compound, space group, system, functional, remark, result
amorphous LaAlO3 with one added Ga atom, -, "charge +3, Fermi level at mid-gap, mean over cells' lowest sites", r²SCAN, not checked against measurements; a learned potential made the glass; the glass settled further in some cells, solution energy relative to bulk Ga 0.05 eV; insertion energy relative to an isolated Ga atom -2.79 eV
RhSi, Pnma, Al on Rh's site, RPBE on r2SCAN geometries, not checked against measurements, dissolution energy of Al with elemental bulk Al and Rh as reference states 1.60 eV
amorphous Ta50C25N25 with one added In atom, -, "relaxed from the largest voids, mean over sites", r²SCAN, not checked against measurements; a learned potential made the glass, solution energy relative to bulk In 2.44 eV
amorphous Si44O66 cell representing SiOₓ at x = 1.5, -, "one He atom, at one cell's lowest site, centred 3.04 Å from the nearest atom of the undisturbed glass, closest contact He to O 3.04 Å", r2SCAN+rVV10, not checked against measurements; the glass is a bond-switching model, "solution energy E_sol (gas-phase reference, negative = bound) -0.05 eV; zero-point energy correction to the solution energy 0.02 eV"